DFT results

Crystal	Symmetry	Case	Method	Result
Sr4N2ICl	R-3m	C on N's site	the study of a defect (r2SCAN+rVV10, against HSE06's band edges)	defect formation enthalpy at mid-gap E<sub>F</sub> under the growth conditions most favourable to the defect 1.62 eV
KLaTe<sub>2</sub>	#166	interstitial H	the study of a defect (r2SCAN+rVV10, against HSE06's band edges)	defect formation enthalpy at mid-gap E<sub>F</sub> under the growth conditions most favourable to the defect 1.72 eV
Mg<sub>2</sub>Sb<sub>2</sub>Sr	#164	interstitial H	the study of a defect (r2SCAN, against HSE06's band edges)	defect formation enthalpy at mid-gap E<sub>F</sub> under the growth conditions most favourable to the defect 1.99 eV
LaNaSe<sub>4</sub>Si	#40	interstitial H	the study of a defect (r2SCAN+rVV10, against HSE06's band edges)	defect formation enthalpy at mid-gap E<sub>F</sub> under the growth conditions most favourable to the defect 1.79 eV; H⁺ interstitial formation energy at the valence band edge 0.40 eV
Ra2SiS4	P21/m	P on S's site	the study of a defect (r2SCAN, against HSE06's band edges)	defect formation enthalpy at mid-gap E<sub>F</sub> under the growth conditions most favourable to the defect 0.98 eV
AgCuI2	P-4m2	interstitial H	the study of a defect (r2SCAN+rVV10, against HSE06's band edges)	defect formation enthalpy at mid-gap E<sub>F</sub> under the growth conditions most favourable to the defect 1.53 eV
TlBrCl	I41	interstitial H	the study of a defect (r2SCAN+rVV10, against HSE06's band edges)	defect formation enthalpy at mid-gap E<sub>F</sub> under the growth conditions most favourable to the defect 0.53 eV
AgTe<sub>2</sub>Y	#113	interstitial H	the study of a defect (r2SCAN, against HSE06's band edges)	defect formation enthalpy at mid-gap E<sub>F</sub> under the growth conditions most favourable to the defect 1.92 eV
N<sub>2</sub>OZr<sub>2</sub>	#45	Sc-on-Zr substitution	the study of a defect (r2SCAN, against HSE06's band edges, with one trapped carrier's self-interaction removed)	defect formation enthalpy at mid-gap E<sub>F</sub> under the growth conditions most favourable to the defect 1.18 eV
Ag<sub>2</sub>Se<sub>3</sub>Si	#1	interstitial H	the study of a defect (r2SCAN+rVV10, against HSE06's band edges)	defect formation enthalpy at mid-gap E<sub>F</sub> under the growth conditions most favourable to the defect 1.35 eV
LaYS3	Pnma	P on S's site	the study of a defect (r2SCAN+rVV10, against HSE06's band edges)	defect formation enthalpy at mid-gap E<sub>F</sub> under the growth conditions most favourable to the defect 1.23 eV
Cl<sub>3</sub>In	#167	interstitial H	the study of a defect (r2SCAN+rVV10, against HSE06's band edges, with one trapped carrier's self-interaction removed)	defect formation enthalpy at mid-gap E<sub>F</sub> under the growth conditions most favourable to the defect 0.32 eV